Cl6KRb2Tl (R-3) by r2SCAN (remark: without LO-TO splitting) => highest Γ-point phonon frequency 259 1/cm
ordered In0.5Al0.5Sb (R3m) by HSE06 => mean atomic volume 32.1 Å3/atom
CdMg2O6Zn3 (P3m1), (10-10) in-plane biaxial strain of +1.6% by r2SCAN => mean atomic volume 10.3 Å3/atom
Ba2LaO6Zr (C2/m), -1.6% uniaxial deformation along [010] by PBEsol => minimum optical phonon frequency ω_min at the Γ point (imaginary modes negative) 72.31 1/cm